DFT results

Compound; Space group; Functional; Result
Y2RuPt3Ga4; P-4m2; DFT-r2SCAN; ΔEf -0.94 eV atom⁻¹
La4SbSe2Te; Imma, no. 74; r2SCAN+rVV10; "mean atoms-in-molecules (AIM) basin volume for La 24.1 Å3; mean atoms-in-molecules (AIM) basin volume for Sb 42.9 Å3; mean atoms-in-molecules (AIM) basin volume for Te 41.8 Å3; mean atoms-in-molecules (AIM) basin volume for Se 33.8 Å3"